First-principles data

With r2SCAN+rVV10, we obtain for RuO4 adsorbed on a full inhibitor layer of pyrrole (bound by pyrrole → C4H4N* + ½ H2; 4.0 per nm²) on bare (111) face of copper (simulation cell cross-section 1.48 nm²) a d_min(O_molecule–Cu_surface) of 1.94 Å, a height of the precursor Ru atom above the topmost heavy atom of the undisturbed layer of -1.7 Å and a net Bader charge of the adsorbed molecule of -2.06 e.